DFT results

Co3FeGe (space group Cmcm, #63) / r2SCAN+rVV10 / crystallographic density D_x: 8.96 g/cm³ / energy above the convex hull of competing phases: 37 meV atom⁻¹ / cohesion energy: 4.93 eV per atom / D(E_F): 0.52 per eV per atom
CrO6Y3 (21-31) surface (space group R-3, #148) / DFT-r2SCAN / E_surf: 1.37 J/m²
IrSr3 (space group Cmcm, #63) / rev-vdW-DF2 / crystallographic density D_x: 5.38 g/cm³ / energy above the convex hull of competing phases: 3 meV atom⁻¹ / D(E_F): 0.62 per eV per atom
hexagonal Ga2S3 (space group P6_1, #169) / DD-RSH-CAM with spin-orbit coupling / theoretical minimum direct energy gap less the fundamental gap with the dielectric-dependent range-separated hybrid DD-RSH-CAM: 0.00 eV
TaSb3O8 (space group Pc) / r2SCAN+rVV10 / net magnetic moment μ: 0.00 μB/atom
Nd3S4 (space group I-43d, #220) / DFT-r2SCAN / percentage of the positive CTE contribution offset by negative-Grüneisen modes at 300 K (r2SCAN): 0.00 % / fully quasi-harmonic mean linear thermal expansivity at T = 300 K computed with r2SCAN: 30.6 ppm/K; vs lab value: linear thermal expansion coefficient 14.5 10⁻⁶/K
Yb2FeS4 (space group Fd-3m) / DFT-r2SCAN / heat of formation: -1.63 eV per atom
BaC8N8Pt2Rb2 (space group P4/mmm, #123) / DFT-HSE06 / theoretical electronic band gap: 2.80 eV
B2 BaS / PBE0 / net magnetic moment μ: 0.00 μB/atom
scheelite-type CaMoO4 / Boltzmann equation in r2SCAN / off-diagonal fraction κ_OD/κ_L at 300 K (BTE, r2SCAN): 10.90 % / max-to-min anisotropy ratio of the phonon thermal conductivity at 300 K from r²SCAN BTE calculations: 1.09 / lowest directional κ_L at 300 K (r2SCAN): 3.29 W/(m K) / average phonon linewidth-to-frequency ratio at 300 K from the Boltzmann transport equation with r2SCAN: 2.43 % / lattice thermal conductivity (κ_xx + κ_yy + κ_zz)/3 at 300 K (r2SCAN, BTE): 3.49 W/(m K); vs lab value: thermal conductivity 0.04 W/(cm K) (scheelite, single crystal)
ordered Mg0.6Hg0.4Se (space group I-4m2, #119) / r2SCAN+rVV10 / crystallographic density D_x: 5.31 g/cm³ / energy above the convex hull of competing phases: 29 meV atom⁻¹ / cohesion energy: 2.99 eV per atom
tetragonal FLaO / DFT-r2SCAN / clamped-ion permittivity ε_∞ computed with the r2SCAN functional: 3.38
NbSi2Zr2 (100) surface (space group P4/mbm, #127) / DFT-r2SCAN / E_surf: 2.43 J/m²
Cs2Te3Th (space group C2/m, #12) / Boltzmann equation in the hybrid HSE06 / HSE06 BTE fraction of phonon thermal conductivity arising from intermode tunneling at 300 K: 27.09 % / highest-to-lowest directional ratio of lattice thermal conductivity κ_l at 300 K obtained by solving the BTE with HSE06: 1.51 / phonon thermal conductivity κ_ph at 300 K in the direction of poorest heat conduction, calculated with HSE06: 0.318 W/(m K) / HSE06-BTE average phonon linewidth normalized by frequency at 300 K: 5.50 % / average lattice thermal conductivity at 300 K from the Boltzmann transport equation (HSE06): 0.39 W/(m K)
PSZr2 (space group R3m, #160) / DFT-r2SCAN / rms group velocity of electrons at the Fermi energy: 4.29 10⁵ m/s / ω_p,a: 4.02 eV / plasma frequency ω_p along b: 4.02 eV / ω_p,c: 4.63 eV
CuTi2 (space group I4/mmm, #139) / DFT-r2SCAN / r2SCAN square-wire resistivity ρ (w = 8 nm, T = 300 K, any SOC correction included): 44.5 μΩ·cm / electron Drude lifetime τ_D at T = 300 K from r2SCAN, with spin–orbit correction if any: 14.5 fs / phonon-limited resistivity at 77 K from the Ziman formula (r2SCAN, including any spin-orbit correction): 4.19 μΩ·cm / plasma frequency (r2SCAN, with any SOC correction): 3.55 eV / r2SCAN phonon-limited temperature coefficient of resistivity α at 300 K with any correction for spin-orbit coupling: 0.366 % per K / resistivity along the most resistive direction divided by that along the least resistive (r²SCAN, any spin-orbit correction included): 1.13
CuSn2 (space group Fm-3m, #225) / DFT-r2SCAN / net magnetic moment μ: 0.00 μB/atom
B4DyIr6 (space group P6/mmm, #191) / DFT-r2SCAN / mean atomic volume: 14.0 Å^3/atom
AsHgI6Rb2 (331) surface (space group Fm-3m, #225) / r2SCAN+rVV10 / E_surf: 0.21 J/m²
AlMg (space group P4/mmm, #123) / anisotropic Eliashberg theory in r2SCAN / anisotropic Eliashberg Tc with the r2SCAN functional (incl. SOC correction, if any): 0.6 K
HgIn4P4S (space group R3m, #160) / r2SCAN+rVV10 / modulus of rigidity (G): 30 GPa / elastic modulus (E): 78 GPa
Li4MnO6Pb (space group C2, #5) / r2SCAN+U / largest local moment: 2.66 μB / magnetization: 0.00 T / energy advantage of parallel spin alignment over the best alternative arrangement: -6 meV per magnetic atom
CIn2Pd2Rh4 (space group I4/mmm, #139) / DFT-r2SCAN / modulus of rigidity (G): 65 GPa / elastic modulus (E): 175 GPa
Ge4Hf3Sc2 (102) surface (space group P2_1/c, #14) / DFT-r2SCAN / E_surf: 1.67 J/m²